First-principles data

| crystal | system | method | remark | quadrupole coupling C_Q of ⁷¹Ga [MHz] |
|---|---|---|---|---|
| amorphous InGaZnO4 | Ga atom (bonded to 4 O; 3.39 Å from the defect) at an O vacancy (charge +2; the missing O was bonded to 1 Ga and 2 Zn; nearest metals Zn at 1.9 Å, Ga at 2.1 Å, Zn at 2.6 Å, Zn at 2.8 Å and Zn at 3.3 Å) | LAK on r2SCAN geometries | such values missed their lab check; a learned potential made the glass; the sign means little, as η is near 1 | -28.7 |